Formula, System, Theory, Remark, "Minimum resonant phonon-scattering frequency, sharp or broad, from the phase shifts δ(ω) [THz]"
3C-silicon carbide, "Mo substitutional on Si, charge state +2", r2SCAN + T-matrix, not checked against measurements; the defect's scattering is probably a little low; a charged defect's resonance can depend on the cell's size, 5.7